First-principles data

compound  symmetry  system  theory  lowest optical phonon at the zone centre (negative if imaginary) [cm⁻¹]  mean lattice thermal conductivity at 300 K [W/(m K)]  lattice thermal conductivity across the c axis at 300 K [W/(m K)]  lattice thermal conductivity along the c axis at 300 K [W/(m K)]  mean lattice thermal conductivity at 300 K with a single isotope of each element [W/(m K)]
Al1 N2 Sc1  No. 160  (0001) biaxial strain, ε = +3%  PET-OMAD-S (machine-learned potential)  178.4  56.89  63.09  44.50  56.93